## PbCdBr2I2 (C2/m)
HSE06+D3 results
shortest I–neighbor distance in the first coordination shell: 3.001 Å
longest I bond length in the first coordination shell: 3.235 Å

## intermetallic LuNbAl4 (F-43m)
PBEsol+U results
lowest ω_opt(Γ) (< 0 if imaginary): 128.8 1/cm